Calculated properties

We ran r²SCAN on YPd2In2 (P4/nmm) and found that its bare intraband plasma frequency ħω_p is 4.47 eV, its lowest principal unscreened plasma frequency is 2.96 eV, its lowest bulk plasmon energy is 11.63 eV, its localised surface plasmon Q factor (−ε1/ε2) for 633 nm light is 0.74, its solar absorptance αs (opaque) is 37 % and its visible transmittance T_vis at a film thickness of 10 nm is 42 %. We ran r²SCAN on BaYZn₄ (P6/mmm) and found that its D(EF) is 0.67 per eV per atom. We ran r2SCAN+rVV10 on C₄H₃AgN₂O (P2₁/c) and found that its silver 4d occupation number per atom is 9.8, its occupied Ag 4d band center relative to the valence band maximum is -2.24 eV, its carbon 2p occupation number per atom is 2.4, its occupied C 2p band center relative to the valence band maximum is -5.86 eV, its oxygen 2p occupation number per atom is 4.7 and its occupied O 2p band center relative to the valence band maximum is -3.52 eV. We ran r²SCAN on AgGa₅ (Cmmm) and found that its resistivity–mean free path product along the worst axis is 7.76 ×10⁻¹⁶ Ω m².